{"compound": "TlFeCo2", "space_group": "Fm-3m, cubic", "system": "at the lattice parameters of Co2FeAl", "method": "PBEsol", "magnetic moment [μB per atom]": 1.25}
{"compound": "Co3Ir", "space_group": "P-6m2, hexagonal", "method": "revTPSS", "magnetic moment [μB per atom]": 1.35}
{"compound": "CoAlO3", "space_group": "Pm-3m, cubic", "method": "PBEsol", "magnetic moment [μB per atom]": 0.16}
{"compound": "TlSbVO4", "space_group": "P4_322, tetragonal", "method": "r2SCAN", "magnetic moment [μB per atom]": 0.00}